compound & space group & case & method & γ$_{surf}$ [J m-2] \\
\hline
KNaMg2F6 & Fm-3m & (100) surface & r²SCAN+rVV10 & 0.68 \\